Calculated properties

Q: What does DFT (r2SCAN) give for Pd<sub>15</sub>Ga<sub>4</sub>Bi [P4/mmm]?
A: The Pd 4d partial density of states at the Fermi level per eV per Pd atom is 0.68, the Ga 4s partial density of states at the Fermi level per eV per Ga atom is 0.20, the Ga 4p partial density of states at the Fermi level per eV per Ga atom is 0.17, the Bi 6s partial density of states at the Fermi level per eV per Bi atom is 0.028 and the Bi 6p partial density of states at the Fermi level per eV per Bi atom is 0.23.